Simulation summary

Lu3ScSe3O4 in Amm2 | SevenNet-l3i5 (machine-learned potential) | enthalpy of formation: -2.8 eV atom⁻¹
Cu2FeBr4 in I-42m | HSE | enthalpy of formation: -0.8 eV atom⁻¹
LaScIn4 in P6/mmm | SevenNet-0 (machine-learned potential) | enthalpy of formation: -0.4 eV atom⁻¹
AgCdAsS4 in I-4 | BEEF-vdW | enthalpy of formation: -0.3 eV atom⁻¹
AgCuSn4 in P4/mmm | r²SCAN | enthalpy of formation: 0.1 eV atom⁻¹
Ba3Lu4O9 in R3 | mBEEF | enthalpy of formation: -3.5 eV atom⁻¹
NaLiAu2F8 in C2/m | rSCAN (remark: doubtful: it includes the strain energy of another functional's geometry) | enthalpy of formation: -1.8 eV atom⁻¹
ordered CdSe0.8Te0.2 in R-3m | HSE | enthalpy of formation: -0.6 eV atom⁻¹
RbLaIn2Cl6 in R3 | mBEEF (remark: doubtful: it includes the strain energy of another functional's geometry) | enthalpy of formation: -1.9 eV atom⁻¹
Ca2LaN2 in R-3m | HSE06+D3(BJ) | enthalpy of formation: -1.1 eV atom⁻¹
Ti2AgZn in I4/mmm | r²SCAN | enthalpy of formation: 0.0 eV atom⁻¹
AuMg3Zn2 in Amm2 | PBEsol+D3(BJ) | enthalpy of formation: -0.3 eV atom⁻¹
Cd3Sn3Bi2AsSb3 in Cm | r²SCAN | enthalpy of formation: 0.0 eV atom⁻¹
TiTaAgAl5 in P4/mmm | HSE (remark: doubtful: it includes the strain energy of another functional's geometry) | enthalpy of formation: -0.2 eV atom⁻¹
Al7PAs4Sb2 in R3m | PET-MAD-S 1.6 (machine-learned potential) | enthalpy of formation: -0.5 eV atom⁻¹
MgAg2SiS4 in P-42m | r²SCAN | enthalpy of formation: -0.8 eV atom⁻¹